Calculated properties

Q: What does DFT-PBEsol give for Cr_Si in Heusler-type Mn₃Si (1 of 8 replaced) (remark: doubtful)?
A: The mean density of states in a window of roughly ±0.4 eV centred on EF is 0.945 states/eV per atom.

Task: estimate the OFR2 result for tetragonal Ta₃B₂ in P4/mbm, No. 127.
Answer: mean density of states in a window of roughly ±0.4 eV centred on EF 0.283 states/eV per atom

Task: estimate the HSE03 result for trigonal Y₃Zr₂N₄ in P-3m1, No. 164.
Answer: mean density of states in a window of roughly ±0.4 eV centred on EF 0.337 states/eV per atom

Task: estimate the DFT-r2SCAN result for orthorhombic PtPd₄Ag₂Au₂ in Immm, No. 71.
Answer: mean density of states in a window of roughly ±0.4 eV centred on EF 0.705 states/eV per atom and alloy formation enthalpy from the I4/mmm parent compounds PtPd₄Ag₄ and PtPd₄Au₄ -13.56 meV per atom

Task: estimate the DFT-r2SCAN result for BaYMnS4 in P21/m.
Answer: mean density of states in a window of roughly ±0.4 eV centred on EF 0.233 states/eV per atom, spin polarization near the Fermi level 99.64 % and largest single-site spin moment (m_max) 3.537 Bohr magnetons

Task: estimate the r²SCAN+SOC result for Sc_Al× (8-fold site) in tetragonal Sc₄MoAl₃ in I4/mmm, No. 139 (32-atom supercell).
Answer: mean density of states in a window of roughly ±0.4 eV centred on EF 0.593 states/eV per atom

Q: What does r²SCAN+rVV10 give for Mn_Ti in trigonal TiIrSi in P31m, No. 157 (1 of 9 replaced)?
A: The mean density of states in a window of roughly ±0.4 eV centred on EF is 0.563 states/eV per atom, the spin polarization near the Fermi level is -1.39 %, the total spin moment ms of the cell is 3.365 Bohr magnetons and the largest single-site spin moment (m_max) is 3.811 Bohr magnetons.

Q: What does DFT-PBEsol give for a neutral Ge vacancy (next to 3 Ge and 1 Si) in SnGe5Si2 in Pmm2 (32-atom cell)?
A: The mean density of states in a window of roughly ±0.4 eV centred on EF is 0.249 states/eV per atom.